{"formula": "Ba2Zn6Sn3", "sg": "P31m", "case": "Cs substituting for Ba, 1 in 6", "xc": "optB88-vdW", "electronic DOS in a window of about ±0.4 eV centered on the Fermi energy [states/eV per atom]": 0.270}
{"formula": "HfZr12Al3", "sg": "P4/mmm", "case": "neutral Zr vacancy (site 1 of 5), 32-atom cell", "xc": "DFT-PBEsol", "electronic DOS in a window of about ±0.4 eV centered on the Fermi energy [states/eV per atom]": 1.049}
{"formula": "GeSi2C2Sn", "sg": "P63mc, hexagonal", "case": "substitutional As impurity at the Sn site (As_Sn), 1 out of 8", "xc": "HSE03", "electronic DOS in a window of about ±0.4 eV centered on the Fermi energy [states/eV per atom]": 0.136}
{"formula": "Ta2Pd9Te", "sg": "P4/mmm", "xc": "MS-B86bl", "electronic DOS in a window of about ±0.4 eV centered on the Fermi energy [states/eV per atom]": 0.441}
{"formula": "η-Ta2N3", "sg": "Pnma", "xc": "DFT-PBEsol", "electronic DOS in a window of about ±0.4 eV centered on the Fermi energy [states/eV per atom]": 0.280}
{"formula": "CrMo3C2N2", "sg": "P3m1", "xc": "hybrid DFT (HSE06)", "electronic DOS in a window of about ±0.4 eV centered on the Fermi energy [states/eV per atom]": 0.293}
{"formula": "NbMo6", "sg": "R-3, rhombohedral", "case": "neutral Mo on the Nb site (Mo_Nb), supercell of 35 atoms", "xc": "HSE12", "electronic DOS in a window of about ±0.4 eV centered on the Fermi energy [states/eV per atom]": 0.397}
{"formula": "Zr4Co7Ge6", "sg": "Im-3m, cubic", "case": "substitutional Fe impurity at the Co site (Fe_Co) (6-fold site), 1 out of 14", "xc": "r2SCAN+SOC", "electronic DOS in a window of about ±0.4 eV centered on the Fermi energy [states/eV per atom]": 0.471}
{"formula": "Hf4Zn", "sg": "Fmmm, orthorhombic", "xc": "DFT-PBEsol", "electronic DOS in a window of about ±0.4 eV centered on the Fermi energy [states/eV per atom]": 1.054}
{"formula": "NbRh", "sg": "P4/mmm, tetragonal", "case": "substitutional Ti impurity at the Nb site (Ti_Nb), 1 out of 16", "xc": "r2SCAN+SOC", "electronic DOS in a window of about ±0.4 eV centered on the Fermi energy [states/eV per atom]": 0.843}
{"formula": "TiNi12Sb3", "sg": "P4/mmm, tetragonal", "case": "substitutional Au impurity at the Ni site (Au_Ni) (site 2 of 5), 4.17% Au doping", "xc": "DFT-PBEsol", "electronic DOS in a window of about ±0.4 eV centered on the Fermi energy [states/eV per atom]": 0.711}
{"formula": "Pt3GaO8", "sg": "R-3m", "case": "Si substituting for Ga, 1 in 4", "xc": "DFT (LDA)", "electronic DOS in a window of about ±0.4 eV centered on the Fermi energy [states/eV per atom]": 0.529}
{"formula": "β-LiPb", "sg": "Pm-3m, cubic", "case": "neutral Pb on the Li site (Pb_Li), supercell of 32 atoms", "xc": "vdW-DF", "electronic DOS in a window of about ±0.4 eV centered on the Fermi energy [states/eV per atom]": 0.372}
{"formula": "Mn3TeO8", "sg": "C2/m", "case": "neutral O vacancy (site 1 of 3), 36-atom cell", "xc": "DFT-PBEsol", "remark": "not the ground state; doubtful: the cell isn't fully relaxed", "electronic DOS in a window of about ±0.4 eV centered on the Fermi energy [states/eV per atom]": 0.399, "spin polarization around the Fermi energy [%]": -8.86, "total spin moment ms of the cell [μ_B]": 28.76, "maximum atom-resolved spin moment [μ_B]": 3.123}
{"formula": "CoPt5Ni4", "sg": "P4/mmm", "xc": "hybrid DFT (HSE06)", "electronic DOS in a window of about ±0.4 eV centered on the Fermi energy [states/eV per atom]": 0.362, "spin polarization around the Fermi energy [%]": -39.76, "maximum atom-resolved spin moment [μ_B]": 2.455}
{"formula": "Sr2Pt4Zn3Al", "sg": "P-4m2, tetragonal", "case": "neutral vacant Zn site (Va_Zn) (4-fold site), supercell of 40 atoms", "xc": "DFT-PBEsol", "electronic DOS in a window of about ±0.4 eV centered on the Fermi energy [states/eV per atom]": 0.336}
{"formula": "Ti3Nb13", "sg": "Amm2, orthorhombic", "case": "substitutional Ta impurity at the Nb site (Ta_Nb) (site 3 of 7), 1 out of 26", "xc": "HISS", "remark": "doubtful: the cells may differ in a second way, such as a distortion that only some of them made, so their differences needn't come from the stated change", "electronic DOS in a window of about ±0.4 eV centered on the Fermi energy [states/eV per atom]": 0.965}
{"formula": "VMo4Sn", "sg": "Cmmm, orthorhombic", "xc": "mBEEF", "electronic DOS in a window of about ±0.4 eV centered on the Fermi energy [states/eV per atom]": 0.869}
{"formula": "Li9Si2Ge", "sg": "Immm, orthorhombic", "xc": "DFT (r2SCAN)", "electronic DOS in a window of about ±0.4 eV centered on the Fermi energy [states/eV per atom]": 0.321, "alloy formation enthalpy from the Fm-3m parent compounds Li3Ge and Li3Si [meV atom⁻¹]": -0.033}
{"formula": "Ag3In", "sg": "I4/mmm, tetragonal", "xc": "DFT (r2SCAN)", "remark": "doubtful: the k-mesh, or the interpolation on it, may be too coarse", "electronic DOS in a window of about ±0.4 eV centered on the Fermi energy [states/eV per atom]": 0.292}
{"formula": "U2Ir2Ga", "sg": "P4/mbm, tetragonal", "xc": "DFT (r2SCAN)", "electronic DOS in a window of about ±0.4 eV centered on the Fermi energy [states/eV per atom]": 1.261, "spin polarization around the Fermi energy [%]": 46.18, "maximum atom-resolved spin moment [μ_B]": 1.754}
{"formula": "Ni3Sn", "sg": "P63/mmc, hexagonal", "case": "substitutional Ta impurity at the Ni site (Ta_Ni), 1 out of 18", "xc": "DFT-PBEsol", "electronic DOS in a window of about ±0.4 eV centered on the Fermi energy [states/eV per atom]": 0.753}
{"formula": "Ir3Al4", "sg": "R-3m, rhombohedral", "case": "neutral vacant Al site (Va_Al) (13-fold site), supercell of 28 atoms", "xc": "hybrid DFT (HSE06)", "electronic DOS in a window of about ±0.4 eV centered on the Fermi energy [states/eV per atom]": 0.340}
{"formula": "ScSe5", "sg": "Cmcm, orthorhombic", "case": "substitutional S impurity at the Se site (S_Se) (3-fold site), 1 out of 30", "xc": "HSE12s", "remark": "doubtful: the cells may differ in a second way, such as a distortion that only some of them made, so their differences needn't come from the stated change", "electronic DOS in a window of about ±0.4 eV centered on the Fermi energy [states/eV per atom]": 0.321}
{"formula": "AgAu7CuSn2", "sg": "Cm", "xc": "hybrid DFT (HSE06)", "electronic DOS in a window of about ±0.4 eV centered on the Fermi energy [states/eV per atom]": 0.265}
{"formula": "Mg3In2Sn3", "sg": "P-1", "case": "Bi substituting for Sn (next to 4 In, 6 Mg and 2 Sn), 1 in 12", "xc": "DFT (r2SCAN)", "remark": "doubtful: it relaxed to a cell whose proportions differ from the given one's by over 8%", "electronic DOS in a window of about ±0.4 eV centered on the Fermi energy [states/eV per atom]": 0.375}
{"formula": "Y2Ta2C3", "sg": "P-1, triclinic", "case": "neutral Y on the Ta site (Y_Ta), supercell of 35 atoms", "xc": "HSE03", "electronic DOS in a window of about ±0.4 eV centered on the Fermi energy [states/eV per atom]": 0.333}
{"formula": "Cu2GeS3", "sg": "Cm, monoclinic", "xc": "hybrid DFT (HSE06)", "electronic DOS in a window of about ±0.4 eV centered on the Fermi energy [states/eV per atom]": 0.012}
{"formula": "Sr3NbTi2O9", "sg": "Cmmm, orthorhombic", "case": "neutral vacant O site (Va_O) (site 2 of 4), supercell of 30 atoms", "xc": "BLYP", "electronic DOS in a window of about ±0.4 eV centered on the Fermi energy [states/eV per atom]": 0.299}
{"formula": "ordered Hf0.5Ti0.5Te2", "sg": "P2/m, monoclinic", "case": "substitutional Y impurity at the Hf site (Y_Hf), 1 out of 4", "xc": "r2SCAN+D3(BJ)", "electronic DOS in a window of about ±0.4 eV centered on the Fermi energy [states/eV per atom]": 0.276}
{"formula": "Ti3Rh2NiGaAl2", "sg": "Amm2, orthorhombic", "case": "substitutional Nb impurity at the Ti site (Nb_Ti) (site 1 of 2), 16.7% Nb doping", "xc": "optB86b-vdW", "electronic DOS in a window of about ±0.4 eV centered on the Fermi energy [states/eV per atom]": 0.589}
{"formula": "Ni3Cu2Ga", "sg": "P-3m1, trigonal", "xc": "DFT-PBEsol", "electronic DOS in a window of about ±0.4 eV centered on the Fermi energy [states/eV per atom]": 0.510}